Calculated properties

Task: estimate the r²SCAN+U result for K3CoO4 (I-42m).
Answer: energy of formation -1.29 eV per atom

Q: What does r²SCAN give for LaPd (Cmcm)?
A: The energy of formation is -0.82 eV per atom.

Task: estimate the r²SCAN+rVV10 result for triclinic F6SnTi (P-1).
Answer: volume 13.9 Å³ per atom

Q: What does PBEsol give for an interstitial H atom (H(i)) in tetragonal Rh2Si2Y (I4/mmm)?
A: The binding energy of one added H atom is -0.34 eV, the volume that one added H atom takes up is 1.9 Å³ and the change of the cell's net moment with one H atom added is 0.00 μB.

Q: What does r²SCAN+rVV10 give for CsGaSe2-mC16 (C2/c)?
A: The energy of formation is -1.16 eV per atom.

Task: estimate the r²SCAN result for orthorhombic ErGa4Rh2Th (Amm2).
Answer: energy of formation -0.83 eV per atom

Q: What does vdW-DF-cx give for HoSe3 (Cmcm)?
A: The density is 7.43 g/cm³, the energy above competing phases is -12 meV/atom and the states at Fermi level is 0.19 per eV per atom.

Q: What does r²SCAN give for hexagonal PRuSc (P-62m)?
A: The volume is 14.9 Å³ per atom.